Computed values

compound, case, theory, remark, "change in transition-state energy from the clean surface, with both energies relative to the gas [eV]"
the reaction N2H4* → 2 NH2* on Rh(111) precovered with 1.9 (EtCp) per nm², 1.57 nm² cell, optB88-vdW//rev-vdW-DF2, the same calculation in rev-vdW-DF2 missed its lab check on clean surfaces' barriers; the clean surface's cell may differ in width, 0.46
reaction RuO(chd)* → Ru(chd)* + O* on Ru(10-15) precovered with 11.8 O per nm², "1.35 nm² cell, chd: 1,3-cyclohexadiene", optB88-vdW//rev-vdW-DF2, "the same calculation in rev-vdW-DF2 missed its lab check on clean surfaces' barriers; the layer rearranges into a higher form than its reference, and a lower one may exist; the search may have missed a lower arrangement of the layer; it binds differently on the clean surface", 2.55